Computed values

wurtzite AlN (P63mc), C on N's site next to Zr on Al's site, charge -1, spin 1/2, about Cs symmetry, nucleus: Al with 4 N at 1.84 to 1.90 Å, 3.22 Å from the atom with the most spin, mean of 2 alike by HSE06 -> quadrupole coupling constant CQ(²⁷Al) -2.84 MHz, asymmetry parameter η 0.71, Voronoi atomic spin population ρ 0.011 electrons, s-projected spin magnetization within the atom's PAW sphere 0.005 electrons, net p-electron spin within the atom's projector augmented-wave sphere 0.005 electrons, d-projected spin magnetization within the atom's PAW sphere 0.001 electrons